DFT results

PET-OMat-S (machine-learned potential) predicts that CoPtIrAl3 (P4mm) has a second-order elastic constant C44 of 103.8 GPa, a polycrystalline Poisson's ratio ν (Hill average) of 0.362, a polycrystalline longitudinal elastic wave velocity vl of 4.952 km/s, a polycrystalline transverse sound velocity of 2.304 km/s and a Debye temperature (elastic) of 325.3 K. MACE-MPA-0 (machine-learned potential) gives Ti2Mo2CN (I-4m2) a second-order elastic constant C44 of 88.29 GPa, a polycrystalline Poisson's ratio ν (Hill average) of 0.278, a polycrystalline longitudinal elastic wave velocity vl of 6.430 km/s, a polycrystalline transverse sound velocity of 3.564 km/s and a Debye temperature (elastic) of 501.9 K.